First-principles data

[r2SCAN] MgZrZn₃ (Cmcm, #63): plasma frequency = 3.62 eV, rms Fermi velocity ⟨v_F²⟩^(1/2) = 4.31 ×10⁵ m/s, electrical resistivity times electron MFP = 17.4 ×10⁻¹⁶ Ω m², lowest Drude plasma frequency = 2.30 eV, maximum Drude plasma frequency = 4.73 eV, resistivity × MFP along the best axis = 11.2 ×10⁻¹⁶ Ω m²
[r2SCAN] YCuOTe (P4/nmm, #129): main component V_zz of the EFG tensor at Y = 8.77 ×10²¹ V/m², quadrupole asymmetry parameter for yttrium = 0.00, main component V_zz of the EFG tensor at Cu = -0.67 ×10²¹ V/m², quadrupole asymmetry parameter for copper = 0.00, Cu quadrupolar coupling constant C_Q (absolute value) = 3.59 MHz, highest zero-field quadrupole resonance frequency of the Cu nuclei = 1.79 MHz
[r2SCAN] LiCa₂Ge₃ (Pnnm, #58): mean interband ε″ (800–2500 nm) = 4.9
[r2SCAN] YTiSbO₆ (P312, #149): energy spacing of the two uppermost valence bands = 0.00 eV